Simulation summary

crystal  symmetry  system  theory  average volume per atom [A^3/atom]
LiMgP  R-3m  -  PET-OMAD-S+D3(BJ) (machine-learned potential)  17
Ni4Sn5Ge3  P-43m  -  DFT (r2SCAN)  18
Ag2HgSnS2TeSe  P1  -  hybrid DFT (HSE06)  28
HfTiN2O  I4mm  +1.6% biaxial strain in the (110) plane  DFT (r2SCAN)  16
Ca3Ag2  Immm  -  MS0  30
AgHg2GaSeS3  Cm  -  DFT (r2SCAN)  25
GaAl3P3As  R3m  -  MACE-MPA-0 (machine-learned potential)  21
Be5Se2Te3  I-4m2  at 12 GPa  PET-OMat-S (machine-learned potential)  18